Calculated properties

SevenNet-0 (machine-learned potential) run on BaPb₃SeS₃ in I4/mmm (remark: doubtful: the cell and its end members may not have kept one structure) finished: ΔE_mix vs. P4/mmm BaPb₃S₄ and P4/mmm BaPb₃Se₄ = 1.596 meV/atom